DFT results

Calculations on nitrogen-site silicon (Si_N) (site 2 of 4) in monoclinic scandium aluminum nitride ScAl3N4 (Pm, monoclinic) (6.25% Si) with DFT-PBEsol yield a total spin moment ms of the cell of 1 Bohr magnetons and a maximum spin magnetic moment on a single atom of 0.204 Bohr magnetons.
With DFT-PBEsol, we obtain for the orthorhombic yttrium indium nitride YIn2N3(010) surface (Immm, orthorhombic) (9.6 Å film) a mean NN distance of 2.309 Å, a separation of the film's two opposite outermost atomic planes of 7.157 Å and a separation of the closest pair of atoms of 2.288 Å.
Calculations on a sheet of InGaSe2 (Pmn21) (1 layer) with PBE+D3(BJ) yield a ΔEf of -0.44 eV/atom.
With DFT (r2SCAN), we obtain for trigonal CsKRb2Zr2F12 (P3m1, trigonal) an atomic volume of 17.5 A^3/atom.